rhombohedral MnO (R-3m, rhombohedral), +2% axial strain along [11-20] at fixed cross-section
functional: GGA-PBEsol
electron effective mass: 0.32 m₀